Within r²SCAN+rVV10, IrMoSe4 (P1, #1) is found to have a hole density of states mass of 2.7 m_e, an effective density of valence states at 300 K of 1.1e+20 per cm³ and a distance to the next valence band of 0.17 eV.
C30H26MnN4O4S2 (P-1, #2) was studied in r²SCAN + spin-orbit coupling, where its magnetic anisotropy constant equals 0.0051 MJ/m³.
KLi2Au2As2 (R-3m, #166) was studied in DFT (r2SCAN), where its field gradient Vzz (Au) equals 25.0 ×10²¹ V/m².
Free carriers (electrons) in Sr8Cu3In4N5 (Immm, #71) was studied in r²SCAN + spin-orbit coupling (remark: The undoped crystal's own electrons and holes change the coefficient by 10 μV/K or more up to 10²¹ per cm³ at 300 K, up to 10²¹ at 600 K and up to 10²¹ at 900 K, and the second set's often at heavier doping and lower temperature too. Those values, of which some even have their sign reversed, hang on the overlap, and on giving electrons and holes the same relaxation time. r2SCAN can close a real gap), where its Seebeck coefficient at 600 K (doping 1e+18 per cm³) equals -4 μV/K, its Seebeck coefficient at 600 K (doping 1e+19 per cm³) equals -4 μV/K and its Seebeck coefficient at 600 K (doping 1e+20 per cm³) equals -5 μV/K.
Within HSE06 + spin-orbit coupling, free carriers (electrons) in Sr3SbN (P63/mmc, #194) is found to have a Seebeck coefficient at 900 K (doping 1e+18 per cm³) of -640 μV/K, a Seebeck coefficient at 900 K (doping 1e+19 per cm³) of -442 μV/K, a Seebeck coefficient at 900 K (doping 1e+20 per cm³) of -250 μV/K and a Seebeck coefficient at 900 K (doping 1e+21 per cm³) of -94 μV/K.
Within r²SCAN+rVV10, HgGaSbTe (R3m, #160) is found to have a rms displacement along one axis at 298 K (Hg) of 0.189 Å, a rms displacement along one axis at 298 K (Ga) of 0.126 Å, a rms displacement along one axis at 298 K (Sb) of 0.121 Å and a rms displacement along one axis at 298 K (Te) of 0.145 Å.
Within DFT (r2SCAN), Sc8IrAu2 (C2/m, #12) is found to have a field gradient Vzz (Ir) of -14.2 ×10²¹ V/m², a field gradient's asymmetry (Ir) of 0.14, a quadrupole coupling size (Ir) of 280 MHz, a highest NQR line (Ir) of 141 MHz, a field gradient Vzz (Au) of -19.4 ×10²¹ V/m² and a field gradient's asymmetry (Au) of 0.51.
Within HSE06 + spin-orbit coupling, p-type carriers in Ba2SnS3F2 (Pnma, #62) is found to have a Seebeck coefficient at 900 K (doping 1e+18 per cm³) of 759 μV/K, a Seebeck coefficient at 900 K (doping 1e+19 per cm³) of 561 μV/K, a Seebeck coefficient at 900 K (doping 1e+20 per cm³) of 364 μV/K and a Seebeck coefficient at 900 K (doping 1e+21 per cm³) of 177 μV/K.
A Ni interstitial in anatase TiO2 (I41/amd, #141) was studied in r²SCAN with HSE06 band edges, where its zero phonon line (electron capture at charge +3) equals 1.83 eV, its relaxation energy (electron capture at charge +3) equals 0.70 eV, its mean phonon energy (electron capture at charge +3) equals 67 meV, its lower bound on the Huang Rhys factor (electron capture at charge +3) equals 10.5, its classical barrier to nonradiative capture (electron capture at charge +3) equals 0.45 eV and its emission peak if radiative (electron capture at charge +3) equals 1.12 eV.
cubic ZnSe (110) covered by cubic CsPbF3 (110) was studied in r²SCAN+rVV10 with HSE06 band edges (remark: this method missed its lab check), where its conduction offset (film less substrate) equals -0.07 eV.
Within r²SCAN with HSE06 band edges, a Si dopant on a N site in zinc-blende InN (in equilibrium with the phases into which the crystal would decompose) (remark: further charges may be stable) is found to have a formation energy with Fermi level at valence band top (charge +3) of 2.35 eV, a formation energy with Fermi level at valence band top (charge +2) of 2.77 eV and a formation energy with Fermi level at valence band top (charge +1) of 3.22 eV.
Free carriers (electrons) in Ba3Sr2Si2N6 (C2/c, #15) was studied in r²SCAN + spin-orbit coupling, where its highest power factor over relaxation time (600 K) equals 7.4 ×10¹⁰ W/(m K² s) and its highest power factor over relaxation time (900 K) equals 13 ×10¹⁰ W/(m K² s).
C14 TaCr2 was studied in DFT (r2SCAN), where its lowest plasmon equals 21.02 eV and its width of hyperbolic range equals 0.00 eV.
A neutral Ta vacancy in TlTaOBr2Cl2 (C2) (Ta-rich) was studied in r²SCAN+rVV10 (remark: ends as another defect, in which one Tl atom has moved into the empty site), where its formation energy equals 10.65 eV.
Sr2Pd4AuSn3 (P-4m2, #115) was studied in DFT (r2SCAN), where its quadrupole coupling size (Au) equals 107 MHz and its highest NQR line (Au) equals 53.7 MHz.
CaPtGa (P63/mmc, #194) was studied in DFT (r2SCAN), where its field gradient Vzz (Pt) equals 25.7 ×10²¹ V/m² and its field gradient's asymmetry (Pt) equals 0.00.
Within DFT (r2SCAN), SrLa2C (P-3m1, #164) is found to have a resistivity times mean free path along worst axis of 32.2 ×10⁻¹⁶ Ω m².
Within DFT (r2SCAN), Sr6AgZn (I4/mmm) is found to have a magnetic moment of 0.00 μB per atom.
MgVRh2 (Fm-3m, #225) was studied in DFT (r2SCAN) (remark: With all its spins parallel, the crystal lies 6.4 meV per spin above this order in r2SCAN, which is far more than in the model. So its spins don't follow the model, and none of these values can be relied on), where its Curie Weiss temperature equals 59 K.
A Mn dopant on a Zn site in Ba2ZnSi2O7 (C2/c, #15) (in the growth that favours it most) was studied in r²SCAN with HSE06 band edges (remark: further charges may be stable), where its formation energy with Fermi level at valence band top (charge 0) equals 0.08 eV.
Within r²SCAN+U with HSE06's shift, glassy La-doped SiO2 (18 cation % La) (remark: a learned potential made the glass) is found to have a calculated Tauc gap of 6.614 eV and a refractive index at 633 nm of 1.593.
CuOsBr6 (C2/m, #12) was studied in r²SCAN+U+rVV10, where its quadrupole coupling size (Os) equals 357 MHz and its highest NQR line (Os) equals 179 MHz.
Within hybrid DFT (HSE06), a H interstitial in AgCuZnSiTe4 (I-4, #82) is found to have a transition level above valence band (+1/-1) of 0.27 eV and a transition level below conduction band (+1/-1) of 0.71 eV.
AgIr2F11 (I4/mcm, #140) was studied in r²SCAN shifted to the HSE06 gap, where its refractive index at 589 nm equals 0.73.
P-type carriers in Ba3CaBi2O9 (P-3m1, #164) was studied in HSE06 + spin-orbit coupling, where its Seebeck coefficient at 300 K (doping 1e+18 per cm³) equals 744 μV/K, its Seebeck coefficient at 300 K (doping 1e+19 per cm³) equals 546 μV/K, its Seebeck coefficient at 300 K (doping 1e+20 per cm³) equals 350 μV/K and its Seebeck coefficient at 300 K (doping 1e+21 per cm³) equals 167 μV/K.
Within r²SCAN+rVV10, the 197Au Mössbauer spectrum of CsZnAuS2 (Cmme) is found to have a quadrupole splitting (Au) of -5.59 mm/s, a field gradient Vzz (Au) of -49.9 ×10²¹ V/m² and a field gradient's asymmetry (Au) of 0.59.
VOIBr2 (P-1, #2) was studied in r²SCAN+rVV10, where its volume equals 25.6 Å³ per atom.
Within DFT (r2SCAN), La2Cu4AuGe3 (P-4m2) is found to have a quadrupole coupling size (Au) of 308 MHz and a highest NQR line (Au) of 154 MHz.
Zr5Mn4Au (P4/mmm, #123) was studied in r²SCAN + spin-orbit coupling, where its magnetic anisotropy constant equals 0.48 MJ/m³ and its magnetic anisotropy energy equals 0.14 meV per magnetic atom.
Within r²SCAN+rVV10, monolayer WSi2N4 supported on 1T-TaSe2 is found to have a change of vacuum level on adding the sheet of -0.179 eV.
Ba4MgGa3 (Pmm2, #25) was studied in DFT (r2SCAN), where its plasma frequency equals 1.90 eV, its rms Fermi velocity equals 2.37 ×10⁵ m/s, its resistivity times mean free path equals 34.6 ×10⁻¹⁶ Ω m², its lowest plasma frequency equals 1.19 eV, its highest plasma frequency equals 2.71 eV and its resistivity times mean free path along best axis equals 18.7 ×10⁻¹⁶ Ω m².
Within DFT (r2SCAN), Ba3Ir(CN)3 (P63/m, #176) (at 300 K) is found to have a lattice thermal conductivity (c) of 3.2 W/(m K).